r2SCAN gives CrCuPd2 (No. 123) a theoretical band gap of 0.00 eV.
r2SCAN gives tetragonal Bi2Nb2O9Sr a theoretical band gap of 2.00 eV. Measurements on Bi2Nb2O9Sr (orthorhombic, Cmc21) find a band gap of 3.43 eV.
HSE06 predicts that In2O12W3 (No. 60) has a theoretical band gap of 6.15 eV.
r2SCAN gives MnOSbSm (No. 129) (remark: 4f levels left out) a theoretical band gap of 0.55 eV.